Computed values

At the LDA level, a C atom occupying a P lattice site (8-fold site) in Cd2Sr3P4 (space group C2/m, No. 12) (1/16 substitution) (remark: doubtful: it includes the strain energy of another functional's geometry) shows a substitution energy of 3.7 eV. At the r2SCAN+SOC level, a Ga atom occupying a Cd lattice site in ZnCd2Se3 (space group Imm2, No. 44) (1/10 substitution) (remark: doubtful: it includes the strain energy of another functional's geometry) shows a substitution energy of 1.2 eV. At the PBEsol level, a Si atom occupying a Ga lattice site in GaY3N (space group R-3m, No. 166) (1/7 substitution) shows a substitution energy of 0.1 eV. According to SevenNet-0 (machine-learned potential), a Hf atom occupying a Pd lattice site in B2 AlPd (1/16 substitution) has a substitution energy of 1.3 eV.